| formula | symmetry | system | theory | remark | result |
|---|---|---|---|---|---|
| Mg3ZnSi2O8 | Cm | uniaxially strained by +3% along [001] | PBEsol | - | average volume per atom 8.9 Å³ per atom |
| LiAuH2 | R-3m | -1% uniaxial strain along [11-20] | MACE-MPA-0 (machine-learned potential) | without LO-TO splitting | highest phonon wavenumber at q = 0 (without LO–TO splitting) 1977 cm⁻¹ |
| Ti-Hg compound Ti2Hg | I4/mmm | - | PBEsol | - | average volume per atom 17.5 Å³ per atom |
| Sc2PO | R-3m | - | PBEsol | without LO-TO splitting | highest phonon wavenumber at q = 0 (without LO–TO splitting) 419 cm⁻¹ |